Simulation summary

According to HSE06 on r2SCAN+rVV10 geometries, 1L SiGeSeTe (SnS-type, top Si/Te, bottom Ge/Se) (uniform polarization reversal at fixed lattice) (remark: not checked against measurements; not at this method's own saddle) has a barrier to polarisation reversal of 205.63 meV per 4-atom cell.